Computed values

orthorhombic Ge2Si3C5 in Imm2; MS-B86bl; near-Fermi-level density of states (DOS, window half-width ≈ 0.2 eV) 0.136 states/eV per atom
rhombohedral ErRbO2 in R-3m, (11-20) surface plane, 3.4 Å film; HISS; largest atomic spin magnetic moment 2.943 Bohr magnetons
Ba2BiNbO6 in C2/c, Mg substituting for Bi, 1 in 4; PBEsol; energy of substitution -2.7 eV
monoclinic HgCd3S3Se in Cm; r²SCAN+D3(BJ); calculated largest gap near E_F 0.886 eV; calculated electronic gap between occupied and empty levels 0.886 eV
Ca3CuN2O in P4/mmm, (110) surface, 9.8 Å film; BEEF-vdW; work function 3.6 eV
Sc5GaN6 in P4/mmm, Si substituting for N (site 3 of 4), 8.33% Si; r2SCAN; calculated electronic gap between occupied and empty levels 0.000 eV
NiPtBi2 in P-3m1, (10-10) surface, 11.1 Å film; r2SCAN; calculated bandgap energy 0.0 eV
monoclinic Cd2Pb2S3Te in Pm, neutral V_Cd defect (next to 3 S and 1 Te), 32-atom cell, from the pure elements; LDA (remark: doubtful: it includes the strain energy of another functional's geometry); formation energy 2.5 eV
orthorhombic VNbO4 in Cmcm; optB88-vdW (remark: doubtful: it includes the strain energy of another functional's geometry); energy of mixing ΔE_mix (reference states: VO2 and NbO2, both in space group Cmcm) -44.51 meV atom⁻¹
tetragonal PtNb2Ti in P42/mmc, neutral Nb_Ti defect, 32-atom cell; AM05; near-Fermi-level density of states (DOS, window half-width ≈ 0.4 eV) 0.924 states/eV per atom
Au2Cu3InSn6 in Cm, neutral Cu vacancy (next to 1 Au, 1 Cu and 6 Sn), 36-atom cell; r2SCAN; avg. 1NN radial relaxation around the defect (+ outward, − inward) -0.047 Å; displacement d_max of the most displaced host atom 0.111 Å
hexagonal CmCl3 in P63/m, (10-10) surface plane, 19.1 Å film; PBEsol; mean nearest-neighbor separation 2.818 Å; geometric slab thickness excluding atomic radii 17.96 Å; closest atom–atom distance 2.761 Å
monoclinic Zr2La2GeO9 in C2/m, P_O defect (site 3 of 7), 1 in 18; r²SCAN+D3(BJ)-ATM; energy of substitution 5.8 eV
tetragonal AlGaNP in P-4m2, C_N defect, 1 in 8; r2SCAN; near-Fermi-level density of states (DOS, window half-width ≈ 0.4 eV) 0.179 states/eV per atom
rock-salt zirconium nitride; MS-PBEl; near-Fermi-level density of states (DOS, window half-width ≈ 0.4 eV) 0.308 states/eV per atom
Zn6S5Se in Cm, Cl substituting for S (site 3 of 5), 1 in 15; r2SCAN; a-axis length 6.705 Å; b 3.872 Å; c lattice constant 19.11 Å; doped-site bond distance d_avg, averaged over the 4 nearest neighbours 2.562 Å; relative change in volume per atom 2.231 %